{"compound": "GaMe3 adsorbed on GaN(0001), with H on three in four of the top Ga atoms", "system": "not dissociated, surface concentration 0.95E14 cm-2", "method": "HSE06-D3//r2SCAN+rVV10", "remark": "not checked against measurements; the slab has an unscreened polarization field; at best metastable, as a reacted form is lower in r2SCAN+rVV10; a bond of the surface opens", "adsorption energy, negative when adsorption is favourable [eV]": -1.33}
{"compound": "TiI4 adsorbed on the Al-terminated Al3Ti(110) surface pre-covered by 17.1 H nm⁻²", "system": "slab cell with a surface area of 1.4 nm²", "method": "RPBE//rev-vdW-DF2", "remark": "the same calculation in rev-vdW-DF2 missed its lab check on clean surfaces; the surface itself rearranges; the layer rearranges into a higher form than its reference, and a lower one may exist; an adsorbed state may be short-lived; it may split as it lands; the search may have missed a lower arrangement of the layer", "surface binding energy of the adsorbate, Eb (negative if bound) [eV]": 0.36, "E_ads − E_ads(clean surface), positive if weaker [eV]": 1.41}
{"compound": "HCOOH* on tmm-precovered Ru(0001) (2.9 tmm/nm²)", "system": "1.02 nm² cell, tmm: trimethylenemethane", "method": "optB88-vdW//rev-vdW-DF2", "remark": "the same calculation in rev-vdW-DF2 missed its lab check on clean surfaces", "surface binding energy of the adsorbate, Eb (negative if bound) [eV]": -0.49, "E_ads − E_ads(clean surface), positive if weaker [eV]": 0.38}
{"compound": "Si3H8 adsorbed on Si-terminated CoSi2(111) precovered with 0.7 iPr-dad per nm²", "system": "1.49 nm² cell, iPr-dad: 1,4-diisopropyl-1,4-diazabutadiene", "method": "r2SCAN+rVV10//rev-vdW-DF2", "remark": "the same calculation in rev-vdW-DF2 missed its lab check on clean surfaces", "surface binding energy of the adsorbate, Eb (negative if bound) [eV]": -0.64}
{"compound": "Al(CH3)2Cl on the Al/Ni-terminated (110) surface of NiAl at an initial CH3 coverage of 7.5 nm⁻²", "system": "slab cell with a surface area of 0.94 nm²", "method": "r2SCAN+rVV10//rev-vdW-DF2", "remark": "the same calculation in rev-vdW-DF2 missed its lab check on clean surfaces; an adsorbed state may be short-lived; the layer has a lower arrangement that the search missed", "surface binding energy of the adsorbate, Eb (negative if bound) [eV]": -0.60}
{"compound": "RhH(CO)4 adsorbed on Rh(111) precovered with 10.2 O per nm²", "system": "1.57 nm² cell", "method": "rev-vdW-DF2", "remark": "this method missed its lab check on clean surfaces; it may split as it lands", "surface binding energy of the adsorbate, Eb (negative if bound) [eV]": -1.59}
{"compound": "MoHCp(CO)3 adsorbed on Mo(110) precovered with 11.4 O per nm²", "system": "slab cell with a surface area of 1.75 nm²", "method": "rev-vdW-DF2", "remark": "this method missed its lab check on clean surfaces; a bond is so stretched that an adsorbate may be little more than its pieces; it may split as it lands; the layer has a lower arrangement that the search missed", "surface binding energy of the adsorbate, Eb (negative if bound) [eV]": -2.89}
{"compound": "trisilylamine adsorbed on hydroxylated monoclinic HfO2(001), with 7.6 bridging OH per nm²", "system": "not dissociated, surface concentration 0.95E14 cm-2", "method": "r2SCAN+rVV10", "remark": "not checked against measurements", "adsorption energy, negative when adsorption is favourable [eV]": -1.01}
{"compound": "CO adsorbed on Ir(211) precovered with 9.1 CO per nm²", "system": "1.09 nm² cell", "method": "rev-vdW-DF2", "remark": "this method missed its lab check on clean surfaces", "surface binding energy of the adsorbate, Eb (negative if bound) [eV]": -1.63, "E_ads − E_ads(clean surface), positive if weaker [eV]": 0.83}
{"compound": "Cl2 adsorbed on amorphous Al2O3 with 7.2 F per nm²", "system": "coverage 0.90 per nm², intact", "method": "r2SCAN+rVV10", "remark": "not checked against measurements; one small patch, and a learned potential made the glass; the surface is metastable, as it has a lower form", "adsorption energy, negative when adsorption is favourable [eV]": -0.55}
{"compound": "CO adsorbed on β-Si3N4(0001) with 6.0 Si-H and 6.0 NH per nm²", "system": "coverage 0.67 per nm², intact", "method": "ωB97M-V//r2SCAN+rVV10", "remark": "not checked against measurements", "adsorption energy, negative when adsorption is favourable [eV]": -0.15}
{"compound": "Si2H6 adsorbed on (112)-oriented, Si-terminated tetragonal WSi2 after prior adsorption of 12.9 O atoms/nm²", "system": "slab cell with a surface area of 1.24 nm²", "method": "optB88-vdW//rev-vdW-DF2", "remark": "the same calculation in rev-vdW-DF2 missed its lab check on clean surfaces; the surface itself rearranges; may include a further rebuilding of the surface", "surface binding energy of the adsorbate, Eb (negative if bound) [eV]": -0.74}
{"compound": "PH3 on Ge(111) whose top Ge atoms each carry one Cl", "system": "not dissociated, surface concentration 0.80E14 cm-2", "method": "rev-vdW-DF2//r2SCAN+rVV10", "remark": "not checked against measurements", "adsorption energy, negative when adsorption is favourable [eV]": -0.14}
{"compound": "HI/PtSi(011) (b < a < c setting, Si-terminated) with 6.3 I/nm² preadsorbed", "system": "slab cell with a surface area of 1.58 nm²", "method": "optB88-vdW//rev-vdW-DF2", "remark": "the same calculation in rev-vdW-DF2 missed its lab check on clean surfaces; the surface itself rearranges", "surface binding energy of the adsorbate, Eb (negative if bound) [eV]": -0.31}
{"compound": "Al(CH3CH(CH2)CH3)3(ads) on Ni2Al3(10-11) (Al termination)", "method": "optB88-vdW//rev-vdW-DF2", "remark": "the same calculation in rev-vdW-DF2 missed its lab check; some starts fell apart, so it may be short-lived", "surface binding energy of the adsorbate, Eb (negative if bound) [eV]": -1.57, "formation energy with Al(s), CH4(g) and H2(g) as reference states [eV]": 6.00}
{"compound": "CH4 adsorption on Si(100)-2×1 with a single Br on each atom of every dimer", "system": "not dissociated, surface concentration 0.85E14 cm-2", "method": "ωB97M-V//r2SCAN+rVV10", "remark": "not checked against measurements", "adsorption energy, negative when adsorption is favourable [eV]": -0.14}
{"compound": "SiH2I2 adsorbate on the silicon-terminated (111) face of C54-structured TiSi2 already covered by 8.8 additional silicon atoms per square nanometer", "system": "slab cell with a surface area of 1.36 nm²", "method": "optB88-vdW//rev-vdW-DF2", "remark": "the same calculation in rev-vdW-DF2 missed its lab check on clean surfaces", "surface binding energy of the adsorbate, Eb (negative if bound) [eV]": -0.66}